At the vdW-DF3-opt1 level, HfNb$_2$C$_3$ (P$\bar{3}$m1) shows a density of states within about 0.4 eV of the Fermi energy of 0.311 states/eV per atom.

According to r²SCAN, a substitutional Ni impurity at the Ru site (Ni$_{\mathrm{Ru}}$) (site 4 of 4) in Ru$_2$Co$_3$ (P3m1) (8.33% Ni substitution) has a density of states within about 0.4 eV of the Fermi energy of 0.953 states/eV per atom, a spin polarisation near the Fermi level of -29.78 %, a net magnetic moment of the simulation cell (spin only) of 30.51 Bohr magnetons and a highest spin magnetic moment among all atomic sites of 1.926 Bohr magnetons.